We ran r2SCAN+rVV10 on the band of the free O-H stretch of hydrogen-bonded OH2 bonded to Y (one mode per cell) at the reacting site before the step Y-O-H* + HfCl4 → Y-O-HfCl3* + HCl (earlier: YCp3 binds at O-H and loses Cp as CpH, then H2O replaces the grafted group's Cp with OH, releasing CpH (twice)) on Q³ α-cristobalite SiO2(101) surface (4.9 SiOH nm⁻²) (slab model with a cell area of 1.6 nm²) (remark: such values missed their lab check in r2SCAN+rVV10; one OH had gained or lost an atom beforehand, which the equation doesn't show; noisy force constants; rough for a hydrogen-bonded group) and found that its anharmonic frequency (Morse estimate) is 3620 1/cm.